First-principles data

[r²SCAN] ZrTiW in Imma: bare conduction-electron plasma energy Ep = 3.52 eV, minimum unscreened plasma energy over polarizations = 3.10 eV, position of the lowest plasmon resonance = 10.26 eV, solar absorptivity of the opaque material = 38 %, visible transmittance T_vis at a film thickness of 10 nm = 14 %, width of the photon-energy range with hyperbolic dispersion = 0.00 eV